## α-cristobalite SiO2(101) with 4.9 single silanols per nm², reaction O-Al(OiPr)2* + H2O → O-Al(OH)(OiPr)* + iPrOH (co-reactant's ligand exchange; following O-H* + Al(OiPr)3 → O-Al(OiPr)2* + iPrOH; the grafted Al is bonded to one O and one OH of the surface), 1.63 nm² cell
transition-state theory on RPBE//r2SCAN+rVV10 results
remark: r2SCAN+rVV10 missed its lab check on barriers; the products lie above the transition state
log10 of the first-order rate constant in s⁻¹ for barrier crossing from the adsorbed state at 100 °C: 10.8
log10 of the first-order rate constant in s⁻¹ for barrier crossing from the adsorbed state at 200 °C: 11.1
log10 of the first-order rate constant in s⁻¹ for barrier crossing from the adsorbed state at 300 °C: 11.4
log10 of the first-order rate constant in s⁻¹ for barrier crossing from the adsorbed state at 400 °C: 11.6

## (001)-(2×1) surface of Ge, clean away from the reaction site, reaction CH3* + H* → CH4(g) (recombinative desorption) at neighbouring atoms of two dimers in one row (Ge-CH3 and Ge-H), in-plane supercell area 2.56 nm²
transition-state theory on RPBE//r2SCAN+rVV10 results
remark: r2SCAN+rVV10 missed its lab check on barriers
log10[k(300 °C)/s⁻¹]: -8.7
log10[k(400 °C)/s⁻¹]: -5.4
log10[k(500 °C)/s⁻¹]: -3.0

## hydroxylated α-Al₂O₃(0001), with 15.3 bridging OH per nm², reaction O-H* + O-B(OH)2* → (O)2B(OH)* + H2O (condensation; following O-H* + BCl3 → O-BCl2* + HCl and then O-BCl2* + H2O → O-BCl(OH)* + HCl and then O-BCl(OH)* + H2O → O-B(OH)2* + HCl; the grafted B is bonded to one O of the surface), A_cell = 1.37 nm²
transition-state theory on r2SCAN+rVV10 results
remark: not checked against measurements
lg(k/s⁻¹) for passage through the transition state at 100 °C: -10.1
lg(k/s⁻¹) for passage through the transition state at 200 °C: -5.3
lg(k/s⁻¹) for passage through the transition state at 300 °C: -2.2
lg(k/s⁻¹) for passage through the transition state at 400 °C: -0.1

## GaN(10-10), with one NH2 on each top Ga and one H on each top N, reaction N-H* + Ti(NMe2)4 → N-Ti(NMe2)3* + HNMe2 (first ligand exchange), 0.99 nm² cell
transition-state theory on rev-vdW-DF2//r2SCAN+rVV10 results
remark: r2SCAN+rVV10 missed its lab check on barriers
log10 of the first-order rate constant in s⁻¹ for barrier crossing from the adsorbed state at 100 °C: 3.1
log10 of the first-order rate constant in s⁻¹ for barrier crossing from the adsorbed state at 200 °C: 5.1
log10 of the first-order rate constant in s⁻¹ for barrier crossing from the adsorbed state at 300 °C: 6.5
log10 of the first-order rate constant in s⁻¹ for barrier crossing from the adsorbed state at 400 °C: 7.4

## β-Si₃N₄(101̄0) with surface group densities of 4.5 nm⁻² for NH₂ and 4.5 nm⁻² for NH, etch step (*N)3SiF + HF(g) + NH3(g) → (*N)2SiF2 + *NH + NH3(g) (HF breaking the Si-N back bond, with NH3 as the proton's relay), A_cell = 1.32 nm²
transition-state theory on r2SCAN+rVV10 results
remark: this method missed its lab check on barriers
base-10 logarithm of the first-order rate constant in s⁻¹ for reaction of the adsorbed reactant at 25 °C: -8.4
base-10 logarithm of the first-order rate constant in s⁻¹ for reaction of the adsorbed reactant at 250 °C: 0.3
base-10 logarithm of the first-order rate constant in s⁻¹ for reaction of the adsorbed reactant at 600 °C: 5.0

## bare TiO₂ anatase (101), reaction SiH(NMe2)3 → SiH(NMe2)2* + NMe2* (dissociative adsorption), A_cell = 1.16 nm²
transition-state theory on rev-vdW-DF2//r2SCAN+rVV10 results
remark: r2SCAN+rVV10 missed its lab check on barriers
log10 of the first-order rate constant in s⁻¹ for barrier crossing from the adsorbed state at 100 °C: 2.8
log10 of the first-order rate constant in s⁻¹ for barrier crossing from the adsorbed state at 200 °C: 4.8
log10 of the first-order rate constant in s⁻¹ for barrier crossing from the adsorbed state at 300 °C: 6.1
log10 of the first-order rate constant in s⁻¹ for barrier crossing from the adsorbed state at 400 °C: 7.1

## H-terminated Si(100)-(2×1) with one H per dimer atom, reaction Si-H* + AlEt3 → Si-Et* + AlHEt2 (ligand's swap with surface hydrogen), A_cell = 1.18 nm²
transition-state theory on HSE06-D3(BJ)//r2SCAN+rVV10 with a ωB97M-V cluster correction results
remark: not checked against measurements
log10 of the first-order rate constant in s⁻¹ for barrier crossing from the adsorbed state at 100 °C: -3.2
log10 of the first-order rate constant in s⁻¹ for barrier crossing from the adsorbed state at 200 °C: -0.1
log10 of the first-order rate constant in s⁻¹ for barrier crossing from the adsorbed state at 300 °C: 1.9
log10 of the first-order rate constant in s⁻¹ for barrier crossing from the adsorbed state at 400 °C: 3.3

## AlN(101̄0) with every surface Al capped by one NH₂ and every surface N by one H, reaction N-H* + N-Al(NH2)2* → (N)2Al(NH2)* + NH3 (condensation; following N-H* + AlMe3 → N-AlMe2* + CH4 and then N-AlMe2* + NH3 → N-AlMe(NH2)* + CH4 and then N-AlMe(NH2)* + NH3 → N-Al(NH2)2* + CH4; the grafted Al is bonded to one N and one NH2 of the surface), A_cell = 0.93 nm²
transition-state theory on r2SCAN+rVV10 results
remark: not checked against measurements; may be largely strain; the products lie above the transition state
lg(k/s⁻¹) for passage through the transition state at 100 °C: 6.3
lg(k/s⁻¹) for passage through the transition state at 200 °C: 7.7
lg(k/s⁻¹) for passage through the transition state at 300 °C: 8.6
lg(k/s⁻¹) for passage through the transition state at 400 °C: 9.3

## Cu(110) surface, no adsorbates or surface termination groups, reaction Ti(NMe2)4 → Ti(NMe2)3* + NMe2* (dissociative adsorption), in-plane supercell area 1.08 nm²
transition-state theory on r2SCAN+rVV10 results
remark: this method missed its lab check on barriers; a structure isn't fully relaxed; crowded by its periodic images
log₁₀ of the first-order rate constant for reaction from the adsorbed state, in s⁻¹, at 100 °C: 3.0
log₁₀ of the first-order rate constant for reaction from the adsorbed state, in s⁻¹, at 200 °C: 5.1
log₁₀ of the first-order rate constant for reaction from the adsorbed state, in s⁻¹, at 300 °C: 6.4
log₁₀ of the first-order rate constant for reaction from the adsorbed state, in s⁻¹, at 400 °C: 7.4

## Si(001) 2x1 (rest of the surface covered with H), reaction Ga(CH3)2* + H* → GaCH3* + CH4(g) (elimination from an adsorbed fragment; the group's CH3 leaves with the other site's H) at neighbouring atoms of two dimers in one row (Ge-Ga(CH3)2 and Ge-H), A_cell = 2.36 nm²
transition-state theory on rev-vdW-DF2//r2SCAN+rVV10 results
remark: not checked against measurements
lg(k/s⁻¹) for passage through the transition state at 400 °C: 1.4
lg(k/s⁻¹) for passage through the transition state at 600 °C: 4.0
lg(k/s⁻¹) for passage through the transition state at 800 °C: 5.6
lg(k/s⁻¹) for passage through the transition state at 1000 °C: 6.7

## Ti(0001) with its terrace covered by 3.4 I per nm², etch step *TiI2 + *I → TiI3(g) (the Ti is an adatom, and takes I from the terrace), 1.19 nm² slab cell
transition-state theory on rev-vdW-DF2//r2SCAN+rVV10 results
remark: not checked against measurements; its electronic state is in doubt; r2SCAN+rVV10's magnetism here may be an artefact; the products lie above the transition state; the saddle may be that of another motion
lg(k/s⁻¹) for passage over the barrier at 25 °C: 5.1
lg(k/s⁻¹) for passage over the barrier at 250 °C: 8.2
lg(k/s⁻¹) for passage over the barrier at 600 °C: 9.9

## otherwise unpassivated InN(101̄0) surface, reaction Al(CH3)3(g) + NH2* → NH(Al(CH3)2)* + CH4(g) (exchange with a surface group; the two bonds swap partners) at a surface In atom, N-H at a neighbouring site, 1.61 nm² periodic surface cell
transition-state theory on r2SCAN+rVV10 results
remark: not checked against measurements; the surface rearranged as it relaxed
log₁₀ of the first-order rate constant for reaction from the adsorbed state, in s⁻¹, at 400 °C: 2.4
log₁₀ of the first-order rate constant for reaction from the adsorbed state, in s⁻¹, at 550 °C: 4.4
log₁₀ of the first-order rate constant for reaction from the adsorbed state, in s⁻¹, at 700 °C: 5.8

## hydroxylated β-Ga2O3(010), with 5.8 terminal OH and 5.8 bridging OH per nm², reaction O-H* + Ti(OiPr)4 → O-Ti(OiPr)3* + iPrOH (first ligand exchange), 1.37 nm² cell
transition-state theory on ωB97M-V//r2SCAN+rVV10 results
remark: r2SCAN+rVV10 missed its lab check on barriers; crowded by its periodic images; the products lie above the transition state
log₁₀ of the first-order rate constant for reaction from the adsorbed state, in s⁻¹, at 100 °C: 11.0
log₁₀ of the first-order rate constant for reaction from the adsorbed state, in s⁻¹, at 200 °C: 11.4
log₁₀ of the first-order rate constant for reaction from the adsorbed state, in s⁻¹, at 300 °C: 11.7
log₁₀ of the first-order rate constant for reaction from the adsorbed state, in s⁻¹, at 400 °C: 11.8

## amorphous InGaZnO4 with 6.9 OH per nm², reaction O-H* + Sn(tBu)(NMe2)3 → O-Sn(tBu)(NMe2)2* + HNMe2 (first ligand exchange), 1.16 nm² cell
transition-state theory on rev-vdW-DF2//r2SCAN+rVV10 results
remark: r2SCAN+rVV10 missed its lab check on barriers; a barrierless path may exist; one patch of a glass that a learned potential made
log10 of the first-order rate constant in s⁻¹ for barrier crossing from the adsorbed state at 100 °C: 8.7
log10 of the first-order rate constant in s⁻¹ for barrier crossing from the adsorbed state at 200 °C: 9.6
log10 of the first-order rate constant in s⁻¹ for barrier crossing from the adsorbed state at 300 °C: 10.2
log10 of the first-order rate constant in s⁻¹ for barrier crossing from the adsorbed state at 400 °C: 10.6

## fluorinated ZnO(101̄0) in the wurtzite structure, 11.9×10¹⁴ F/cm², ligand transfer F* + CH3COOH → CH3COO* + HF, which hands CH3COO to a top Zn atom (originally bonded to 4 F and 1 O), 1.34 nm² slab cell
transition-state theory on r2SCAN+rVV10 results
remark: this method missed its lab check on barriers; a lower path may exist; the products lie above the transition state; the surface is metastable, as it has a lower form
log10 of the first-order rate constant in s⁻¹ for reaction of the adsorbed reactant at 150 °C: 6.1
log10 of the first-order rate constant in s⁻¹ for reaction of the adsorbed reactant at 250 °C: 7.4
log10 of the first-order rate constant in s⁻¹ for reaction of the adsorbed reactant at 350 °C: 8.3

## fluorinated bixbyite In2O3(111), with 3.4 F per nm², ligand transfer F* + Al(CH3)3 → CH3* + AlF(CH3)2, which hands CH3 to a top In atom (originally bonded to 3 O and 3 F; already with 2 CH3 in place of as many F; already 2.7 Å from its original site), 1.78 nm² cell
transition-state theory on r2SCAN+rVV10 results
remark: this method missed its lab check on barriers; a higher saddle may lie on the way; the products lie above the transition state; the reagent may bind far more strongly at the surface's O
log10 of the first-order rate constant in s⁻¹ for reaction of the adsorbed reactant at 150 °C: 1.8
log10 of the first-order rate constant in s⁻¹ for reaction of the adsorbed reactant at 250 °C: 3.9
log10 of the first-order rate constant in s⁻¹ for reaction of the adsorbed reactant at 350 °C: 5.3

## otherwise unpassivated InAs(110) surface, reaction CH3* + H* → CH4(g) (recombinative desorption) at two top atoms that face each other across a trough (In-CH3 and As-H), in-plane supercell area 1.57 nm²
transition-state theory on RPBE//r2SCAN+rVV10 results
remark: r2SCAN+rVV10 missed its lab check on barriers
log10[k(400 °C)/s⁻¹]: 4.8
log10[k(550 °C)/s⁻¹]: 6.1
log10[k(700 °C)/s⁻¹]: 7.0